Calculated properties

r2SCAN meta-GGA gives a Zn atom (bonded to 4 O; 3.99 Å from the defect) at interstitial H (charge +1; as a hydroxyl; nearest metals Zn at 2.6 Å, In at 2.6 Å, In at 2.7 Å, Ga at 3.4 Å and Ga at 3.4 Å) in amorphous InGaZnO4 generated with a cooling rate of 270 K/ps (remark: such values missed their lab check; a learned potential made the glass) a QCC C_Q for Zn-67 of 10.4 MHz and a quadrupolar asymmetry parameter ηQ of 0.45.